Simulation summary

PBEsol run on CsNi3Ge4 (R-3m, #166) finished: theoretical bandgap energy = 0.00 eV